scalar-relativistic ωB97M-V gives an isolated pair of neutral Ar and Tl atoms (lowest electronic state found, relative to the separate atoms) (remark: not checked against measurements) an interaction energy at a separation of 0.7 Å of 695.3 eV, an interaction energy at a separation of 0.8 Å of 421.8 eV and an interaction energy at a separation of 0.9 Å of 265.2 eV. scalar-relativistic Hartree-Fock predicts that the argon–rubidium neutral-atom pair in isolation (lowest state found, referenced to the free atoms) (remark: not checked against measurements) has an interaction energy at a separation of 0.5 Å of 1274.1 eV, an interaction energy at a separation of 0.6 Å of 734.0 eV, an interaction energy at a separation of 0.7 Å of 464.6 eV, an interaction energy at a separation of 0.8 Å of 311.0 eV, an interaction energy at a separation of 0.9 Å of 212.4 eV and an interaction energy at a separation of 1 Å of 145.2 eV. scalar-relativistic CCSD(T) predicts that the ruthenium–lead neutral-atom pair in isolation (lowest state found, referenced to the free atoms) (remark: not checked against measurements; lacks spin-orbit coupling, which matters here; less sure, as one determinant describes the pair poorly) has an interaction energy at a separation of 1.5 Å of 35.09 eV and an interaction energy at a separation of 2.2 Å of -1.356 eV. scalar-relativistic MP2 gives the cesium–osmium neutral-atom pair in isolation (lowest state found, referenced to the free atoms) (remark: not checked against measurements; less sure, as one determinant describes the pair poorly) an interaction energy at a separation of 1 Å of 334.0 eV. scalar-relativistic PBE0 predicts that the fluorine–xenon neutral-atom pair in isolation (lowest state found, referenced to the free atoms) (remark: not checked against measurements) has an interaction energy at a separation of 0.2 Å of 8766.8 eV, an interaction energy at a separation of 0.25 Å of 5400.5 eV, an interaction energy at a separation of 0.3 Å of 3574.6 eV, an interaction energy at a separation of 0.35 Å of 2494.4 eV, an interaction energy at a separation of 0.4 Å of 1784.7 eV and an interaction energy at a separation of 0.45 Å of 1291.3 eV. scalar-relativistic LDA gives the sulfur–tin neutral-atom pair in isolation (lowest state found, referenced to the free atoms) (remark: not checked against measurements) an interaction energy at a separation of 2 Å of -5.565 eV. scalar-relativistic LDA gives the sulfur–xenon neutral-atom pair in isolation (lowest state found, referenced to the free atoms) (remark: not checked against measurements) an interaction energy at a separation of 3.25 Å of -0.203 eV. scalar-relativistic ωB97M-V gives the oxygen–germanium neutral-atom pair in isolation (lowest state found, referenced to the free atoms) (remark: not checked against measurements) an interaction energy at a separation of 0.15 Å of 8667.1 eV, an interaction energy at a separation of 0.2 Å of 4936.4 eV, an interaction energy at a separation of 0.25 Å of 3124.2 eV, an interaction energy at a separation of 0.3 Å of 2114.5 eV, an interaction energy at a separation of 0.35 Å of 1432.2 eV and an interaction energy at a separation of 0.4 Å of 989.1 eV.